the ligand-exchange pathway from NbF$_{5}$ + Ga(CH$_{3}$)$_{3}$ to Nb(CH$_{3}$)F$_{4}$ + Ga(CH$_{3}$)$_{2}$F in the gas phase was studied in ωB97X-D3(BJ), where its Nb-C distance (new bond, first product) equals 2.12 Å, its Mayer bond order of the new Nb-C bond in the first product equals 1.11, its q$_{Hirshfeld}$(Nb) in product 1 equals 1.06 e, its length of the new gallium–fluorine bond in the second reaction product equals 1.78 Å, its BO_Mayer(Ga–F) of the new bond in product 2 equals 0.93 and its charge on the gallium centre in the second product by Hirshfeld partitioning equals 0.59 e.